First-principles data

monoclinic LaCO (C2/m, monoclinic), P incorporated on the C sublattice ($\mathrm{P_{C}}$), substitution level 1/8 / DFT (PBEsol) / net spin moment of the cell 0.956 μB / largest spin moment on one atom 0.168 μB
monoclinic VInF$_3$ (C2/m, monoclinic) / r2SCAN meta-GGA / net moment 0.50 μB per atom
(100) tetragonal FePt$_4$Ni$_3$ surface (I4/mmm, tetragonal), 3.8 Å thick / r2SCAN meta-GGA / surface energy 2.29 J/m²
Co2In3 (P-3m1), neutral Co vacancy, 30-atom cell / DFT (PBEsol) / density of states within about 0.4 eV of the Fermi level 0.955 states/eV per atom / spin polarisation near the Fermi level -13.20 % / largest spin moment on one atom 0.359 μB
(10$\bar{1}$0) hexagonal AuIn surface (P6$_3$/mmc, hexagonal), 11.2 Å thick / DFT-LDA / density of states within about 0.2 eV of the Fermi level 0.381 states/eV per atom
triclinic YZrSe$_3$ (P$\bar{1}$, triclinic) / DFT (PBEsol) / density of states within about 0.4 eV of the Fermi level 0.450 states/eV per atom
(110) tetragonal Hf$_2$MoRu surface (P4/mmm, tetragonal), 4.6 Å thick / DFT (PBEsol) / surface energy 2.31 J/m²
trigonal K$_2$PdF$_6$ (P$\bar{3}$m1, trigonal), neutral F vacancy ($\mathrm{V_{F}}$), periodic cell with 27 atoms / r2SCAN meta-GGA / net spin moment of the cell 1 μB / largest spin moment on one atom 0.563 μB
tetragonal Cs$_2$MnF$_2$Cl$_4$ (I4/mmm, tetragonal), neutral H at an interstitial site ($\mathrm{H_{i}}$), 36-atom supercell, referenced to the pure elements / optPBE-vdW (remark: doubtful: it includes the strain energy of another functional's geometry) / defect formation energy 2.18 eV
In8Te3Se3S2 (Pm), neutral In-on-Te antisite (site 2 of 3), 32-atom cell, from the pure elements / SevenNet-l3i5+D3(BJ) (machine-learned potential) / defect formation energy 1.34 eV
hexagonal Ag$_5$Cu$_2$Al$_7$ (P$\bar{6}$m2, hexagonal), Hg incorporated on the Al sublattice ($\mathrm{Hg_{Al}}$) (site 4 of 4), Hg doping level: 14.3% / r2SCAN meta-GGA / density of states within about 0.4 eV of the Fermi level 0.227 states/eV per atom
stannite-type Cu$_2$CdSiTe$_4$, Rh incorporated on the Cu sublattice ($\mathrm{Rh_{Cu}}$), substitution level 1/8 / HSE06 hybrid DFT (remark: doubtful: a hybrid seldom loses a moment, so this one has probably kept a false state from its start) / calculated widest gap near the Fermi level 0.412 eV / calculated gap between filled and empty levels 0.000 eV / net spin moment of the cell 0.001 μB / largest spin moment on one atom 0.001 μB
orthorhombic Zr$_4$TiZn (Cmmm, orthorhombic), neutral Ti-on-Zn antisite ($\mathrm{Ti_{Zn}}$), periodic cell with 36 atoms / DFT (PBEsol) / density of states within about 0.4 eV of the Fermi level 1.272 states/eV per atom
tetragonal PdAu$_2$In (P4/mmm, tetragonal), Pt incorporated on the Au sublattice ($\mathrm{Pt_{Au}}$), substitution level 1/16 / HSE06 hybrid DFT / density of states within about 0.4 eV of the Fermi level 0.330 states/eV per atom
tetragonal Y$_5$Ir$_4$In (P4/mmm, tetragonal), neutral Ir vacancy ($\mathrm{V_{Ir}}$) (13-fold site), periodic cell with 40 atoms / r2SCAN meta-GGA / density of states within about 0.4 eV of the Fermi level 0.476 states/eV per atom
(010) monoclinic Zr$_2$TiC$_2$ surface (C2/m, monoclinic), 4.7 Å thick / HSE12s / calculated band gap 0.00 eV
monoclinic ThSe$_2$Cl$_2$ (C2/m, monoclinic), two-dimensional crystal, 3 monolayers / PET-MAD-S 1.6+D3(BJ) (machine-learned potential) / cleavage energy 0.26 J/m²
IrCo2AgAl4 (R-3m), (11-20) surface, 4.2 Å film / DFT (PBEsol) / surface energy 1.79 J/m²
hexagonal Ti$_6$Ga$_2$C (P$\bar{6}$2m, hexagonal), neutral H at an interstitial site ($\mathrm{H_{i}}$), periodic cell with 27 atoms / r2SCAN meta-GGA / largest shift of a host atom 0.132 Å
rhombohedral LaPd$_2$Ga (R$\bar{3}$m, rhombohedral) / SevenNet-l3i5 (machine-learned potential) / volume 21.1 Å³ per atom
Mo$_2$GaC MAX phase (P6$_3$/mmc, hexagonal), Si incorporated on the Ga sublattice ($\mathrm{Si_{Ga}}$), substitution level 1/8 / AM05 / density of states within about 0.4 eV of the Fermi level 0.576 states/eV per atom
cubic YbPd$_2$ (Fd$\bar{3}$m, cubic) / r2SCAN-L / volume 18.5 Å³ per atom
orthorhombic SrSnS$_2$ (Pmn2$_1$, orthorhombic) / HSE06 hybrid DFT (remark: doubtful: it includes the strain energy of another functional's geometry) / energy of formation -1.30 eV per atom
orthorhombic Cd$_5$ZnS$_4$Se$_2$ (Pmm2, orthorhombic), In incorporated on the Cd sublattice ($\mathrm{In_{Cd}}$) (next to 2 S and 2 Se), substitution level 1/20 / DFT-LDA (remark: doubtful: it includes the strain energy of another functional's geometry) / substitution energy 0.61 eV
InSb (P3m1), Se substituting for In, 1 in 18 / CAM-B3LYP (remark: doubtful) / calculated widest gap near the Fermi level 1.824 eV / calculated gap between filled and empty levels 1.824 eV [experimental value: undoped InSb (sphalerite, F-43m): band gap 0.17 eV (300 K, direct)]
(010) triclinic LiInF$_3$ surface (P$\bar{1}$, triclinic), 9.5 Å thick / DFT (PBEsol) / mean distance to the nearest neighbour 1.945 Å / distance between the film's outermost nuclei 9.391 Å / shortest distance between two atoms 1.828 Å
chalcopyrite ZnSiAs2 (I-42d), Te substituting for As, 1 in 16 / HSE06 hybrid DFT (remark: doubtful: it includes the strain energy of another functional's geometry) / substitution energy 1.60 eV
hexagonal Ti$_3$Fe$_3$As$_2$P (P$\bar{6}$, hexagonal) / rSCAN / density of states within about 0.4 eV of the Fermi level 0.711 states/eV per atom
PbZnTe2 (R3m) / r2SCAN+D3(BJ) / mean electron mass 0.34 electron masses
AcPtI, two-dimensional crystal / rMGGAC / electron affinity 3.88 eV
triclinic Co$_4$CuPt$_3$Ni$_6$ (P1, triclinic) / EAM (force field) / bulk modulus 193 GPa
Au3Sn2 (Fdd2), (010) surface, 3.5 Å film / r2SCAN meta-GGA / surface energy 0.59 J/m²